Calculated properties

PBEsol gives Hf on Si's site in 3C-SiC [F-43m] (neutral) (remark: from a small supercell, whose images affect the defect strongly) a distance from Hf to C (the 4 nearest C) of 2.08 Å and a stretching force constant between Hf and C (the 4 nearest C) of 15.3 eV/Å².